DFT results

Formula & Space group & System & Theory & Remark & H–Si bond-stretching force constant (2 nearest Si neighbours) [eV/Å²] & k$_{stretch}$(H–Si) for the 3rd–8th nearest Si [eV/Å²] \\
\hline
diamond cubic silicon & Fd$\bar{3}$m & interstitial hydrogen atom (H$_\text{i}$), defect charge of +1 & r2SCAN & rough, as an atom is too loosely held to be harmonic & 6.5 & 0.6 \\